{"compound": "Zr4N4AtI3", "space_group": "Fmm2", "method": "HSE06+D3", "formation energy referenced to the Pmmn phases of ZrNAt and ZrNI [meV atom⁻¹]": -0.144}